DFT results

A (110) slab of Ti₃WIr₂ (about 9 Å thick ({110} on the underlying cubic axes), with Rh for the outermost Ir) was studied in HSE03, where its density of states within about 0.2 eV of the Fermi energy equals 0.738 states/eV per atom.
2H-MoSSe (space group P63mc) was studied in r2SCAN+D3(BJ), where its electron band mass equals 0.59 mₑ.
A (001) slab of Ti₄CSb₂ (about 14 Å thick (on the ordered crystal's own axes), with Sc for the outermost Ti) was studied in DFT-PBEsol, where its workfunction equals 3.26 eV.
A neutral Au-on-Si antisite in RbAu3Si (space group R3) (35-atom cell, from the pure elements) was studied in DFT-PBEsol, where its formation enthalpy equals 1.46 eV.
Within PET-OMAD-S (machine-learned potential), Cs₃InBr₄ (space group I4/mmm, #139) is found to have a c44 of 2.92 GPa, a highest zone-center phonon frequency of the computed cell of 90.76 cm⁻¹, a Hill-averaged Poisson ratio of 0.333, a polycrystalline longitudinal elastic wave velocity vl of 2.360 km s⁻¹, a vt (polycrystal) of 1.182 km s⁻¹ and a Debye temperature ΘD from the average sound velocity of 112.4 K.
A Ni-on-Fe substitution in Ba₂FeTaO₆ (space group Fm3̄m, #225) (1 in 4) was studied in DFT-r2SCAN (remark: not the ground state), where its total spin moment ms of the cell equals 16 Bohr magnetons and its maximum site-projected spin moment equals 4.082 Bohr magnetons.
Ga₅AlP₅Sb (space group Pmm2, #25) was studied in GFN1-xTB (tight binding), where its arithmetic mean of the Voigt and Reuss shear moduli equals 31.06 GPa, its Young's modulus (Voigt–Reuss–Hill average) equals 80.96 GPa, its Hill-averaged Poisson ratio equals 0.303 and its empirical Vickers hardness estimate equals 4.690 GPa.
TaPt₃Ni(0 0 1) (space group C2/c, #15) (4.4 Å film) was studied in DFT-r2SCAN, where its surface energy per unit area equals 1.98 J/m^2.
Within HSE06+D3(BJ), a nanosheet of TaW₂S₆ (space group Cm, #8) (1 layer) is found to have a workfunction of 5.92 eV.
A neutral Ge antisite on the Ni site in Sr₃Ni₄Ge₄ (space group I4̄3m, #217) (33-atom cell) was studied in DFT-r2SCAN, where its average outward relaxation of the first-neighbor shell around the defect equals 0.127 Å and its largest displacement magnitude among host-lattice atoms equals 0.276 Å.
Within DFT-PBEsol, Cd3Zn5S4Te4 (space group P3m1) is found to have a calculated energy gap between occupied and unoccupied states of 0.000 eV.
A neutral Ti vacancy (site 1 of 2) in Ti6ZnBi (space group P-6m2) (24-atom cell, from the pure elements) was studied in WC (remark: doubtful: it includes the strain energy of another functional's geometry), where its formation enthalpy equals 1.61 eV.